harmonic transition-state theory on r2SCAN+rVV10//rev-vdW-DF2 predicts that Ta(NH)Br3* → Ta(NH)Br2* + Br* on the N-terminated ε-TaN(10-11) surface (remark: the same calculation in rev-vdW-DF2 missed its lab check on barriers) has a lg(k_fwd/s⁻¹) at 200 °C of 11.7, a lg(k_fwd/s⁻¹) at 300 °C of 11.8, a lg(k_fwd/s⁻¹) at 400 °C of 11.9 and a log10(k_rev/s⁻¹) at 300 °C, per site at unit coverages of 0.8.

B3LYP-D4/C-PCM with no outer waters gives C2H2O3²⁻ dissolved in water (singlet; ligand, in any protonation state: glycolate) a zero-point energy (ZPE) of 106.6 kJ/mol.

HSE06 on r2SCAN geometries gives a Ga atom (neighbours O at 1.78, 1.80 and 1.83 Å; nearest metal Ga at 2.77 Å; 1.9 Å from the defect) with the most spin in its sphere at an O vacancy (charge +1; the missing O was bonded to 2 Ga and 1 Zn; nearest metals Ga at 1.9 Å, Ga at 1.9 Å, Zn at 2.6 Å, Ga at 3.1 Å and Ga at 3.3 Å) in amorphous gallium zinc oxide with an atomic Ga:Zn ratio of 5:1 (remark: not checked against measurements; a learned potential made the glass; this method's Ga and In couplings were 30 to 70% too small in two measured radicals; the isotropic part lacks core polarization; this form is never the stable one in HSE06) an isotropic component of the ⁶⁹Ga hyperfine coupling tensor of 684 MHz, a ⁶⁹Ga principal HFCC (smallest in magnitude) of 619 MHz, a principal ⁶⁹Ga hyperfine coupling constant of intermediate magnitude of 622 MHz and a largest-magnitude ⁶⁹Ga A-tensor principal component of 809 MHz.

GGA-PBEsol gives La-doped polar orthorhombic ZrO2 (Pca2₁) with La on 6.25% of cation sites and charge-compensating vacancies on 1.56% of O sites ((111) film at +2% biaxial strain, one quasi-random Zr30La2O63 cell, single domain, axis 1 the long one and 3 along the polarization as counted from fluorite) (remark: not checked against measurements) an elastic constant C44 of 68 GPa, an elastic constant C55 of 50 GPa and an elastic constant C66 of 80 GPa.

HSE06 on r2SCAN geometries predicts that an H atom (neighbours In at 1.77 Å (which has 5 O), In at 2.03 Å (5 O); nearest O at 2.36 and 2.52 Å) at an O vacancy holding one H (charge -1; as H on metal; the missing O was bonded to 2 In and 1 Ga; nearest metals Ga at 1.7 Å, In at 1.8 Å, In at 2.2 Å, Ga at 3.3 Å and Zn at 3.5 Å) in amorphous InGaZnO4 quenched at 3 K/ps (remark: such values missed their lab check, which had only other elements; a learned potential made the glass; it may ionize in a larger cell; metals trap two of the electrons, and in HSE06 such forms are almost never as stable as charge +1) has a C_Q(²H) of 0.058 MHz and an EFG asymmetry parameter η of 0.41.

HSE06 hybrid DFT gives Pca2_1 ZrO2:(Y,Ga) with 3.12% Y and 3.12% Ga on the cation sublattice and 1.56% charge-compensating V_O on the O sublattice (stress-free, one quasi-random Zr30YGaO63 cell) (remark: not checked against measurements) a mean optical dielectric constant of 4.61.

transition-state theory on r2SCAN+rVV10 predicts that one NH3 molecule in hydrogenated amorphous silicon carbonitride (SiCN:H) with 39% H (modelled as Si36N22C28H54) (at one cell's bottleneck, in a ring of 12 Si, 5 C and 7 N atoms, centred 1.38 Å from the nearest atom of the undisturbed glass, closest contact H to H 1.83 Å) (remark: not checked against measurements; the glass is a bond-switching model; may hold only below about 10^4 Pa; a lower path may be missing; uncertain by an order of magnitude or more; a real film may be far more permeable) has a log10 P at 25 °C for that cell (dilute-gas permeability P in mol/(m·s·Pa)) of -37.4.

r2SCAN with semicore states predicts that an O atom (bonded to 3 Ga at 1.82 to 1.88 Å) in amorphous gallium zinc oxide with an atomic Ga:Zn ratio of 1:1 (defect-free, quenched sample 2) (remark: such values missed their lab check; a learned potential made the glass) has a nuclear quadrupole coupling constant C_Q of ¹⁷O of 6.12 MHz.